DFT results

Pb2SnSTe2 in P3m1, at 3 GPa / r²SCAN / ΔV/V -6.322 %
Al6WO12 in R-3, at 6 GPa / r²SCAN / ΔV/V -2.347 %
ordered In0.25Ga0.75As in I-42m, at 6 GPa / HSE / ΔV/V -7.189 %
Ga3AsSb2 in P3m1, at 6 GPa / r²SCAN / ΔV/V -8.189 %
Y2O2Te (yttrium oxytelluride) in I4/mmm, at 2.5 GPa / GGA-PBEsol / ΔV/V -2.725 %
CO2 (carbon dioxide) in P42/mnm, at 6 GPa / HSE06+D3 / ΔV/V -26.41 %
AcGaF6 in R-3m, at 8 GPa / HSE / ΔV/V -6.299 %
hexagonal Na3Sb in P63/mmc, at 4 GPa / HSE / ΔV/V -12.91 %